the second transition state in the aqueous cleavage of the Si-H bond of Si(OH)-H on an edge of a ten-atom cage cut from silicon and capped with H, as on a (100) face (a cluster model of silicon) by HF with H3O⁺, 3 further explicit waters, etchant at 1 mol/L, its parts already together, associative path; at this point: Si-H breaks and 2 H transfers by B3LYP-D4/C-PCM -> Si-H bond distance (bond to the leaving group) 1.793 Å, imaginary-mode frequency νi (magnitude) 820 cm-1
cubic diamond (carbon), substitutional Y impurity, charge +2, spin 3/2, about C3v symmetry, nucleus: C with 4 C at 1.52 to 1.54 Å, 3.57 Å from the atom with the most spin, mean of 6 alike by r2SCAN on HSE06 geometries (remark: the ground state is unsure) -> spin-up minus spin-down electron count in the atom's Voronoi cell 0.018 electrons
interface model of monoclinic HfO2(001) on a-SiO2, Hf atom (bonded to 7 O at 2.02 to 2.31 Å; 6.5 Å from the defect's centre; 4.1 Å into the monoclinic HfO2 from the interface) at interstitial H (charge +1; 0.2 Å into the monoclinic HfO2 from the interface) in a stack by hybrid DFT (HSE06) (remark: one small model of the interface) -> net charge on Hf from ground-state IAO population analysis 1.56 e
Se-site Hf in free-standing 2H-MoSe2 single layer by rev-vdW-DF2 (remark: such values missed their lab check) -> (0/+) donor level above the valence band -0.01 eV, (0/+) donor level below the conduction band 1.50 eV, defect level ε(+1/0) with respect to the vacuum level -5.54 eV
CoSi2 (cobalt disilicide) (No. 225), bound Ar–vacancy pair, with the vacancy on the Co site, by DFT (r2SCAN) (remark: not checked against measurements) -> base-10 logarithm of the number of vacancies per host atom needed to bind half of the argon atoms at 100 °C -22.3, base-10 logarithm of the number of vacancies per host atom needed to bind half of the argon atoms at 400 °C -12.2, base-10 logarithm of the number of vacancies per host atom needed to bind half of the argon atoms at 800 °C -7.5
(2×1)-reconstructed Si(100) surface with each dimer atom capped by a single Cl, etch step FNO(g) → F (held as an anion, near the surface but with no covalent bond to it) + NO (near the surface, with no covalent bond to it), with none of the surface's bonds parted, where the NO is held as a cation (the first reaction of FNO near the Si-Si back bond of (*Si)2(*SiCl)SiCl), cell area 1.18 nm² by HSE06-D3(BJ)//r2SCAN+rVV10 with a ωB97M-V cluster correction (remark: not checked against measurements) -> binding energy of the reactant to the surface (negative if bound) -0.03 eV, product energy minus the sum of the isolated reactant energies -0.02 eV
hexagonal lanthanum oxide, defect pair of substitutional Y on the La site and the H interstitial, charge +1, C1 symmetry, local vibrational mode: the 3rd highest of 3, a bend or wag of H across its bond to O by DFT (r2SCAN) -> fraction of the mode's kinetic energy localized on the defect's H atom 0.88, modal KE fraction (O neighbour, 0.98 Å from defect H) 0.04, kinetic energy distribution (KED) fraction for one oxygen atom in the vicinity of the defect 0.02, polar angle θ of the displacement relative to c (defect H) 54 degrees
diffusion of F within the plane of the Σ3 (111)/[1-10] symmetric tilt GB of FCC Cu by DFT (r2SCAN) (remark: this method missed its lab check) -> Q along [1-10] (formation + migration) 1.08 eV, Q along [11-2] (formation + migration) 1.08 eV, minimum activation energy over directions, referenced to bulk diffusion -0.02 eV, difference between grain-boundary and bulk activation energies plus segregation energy (lowest-barrier direction) -0.02 eV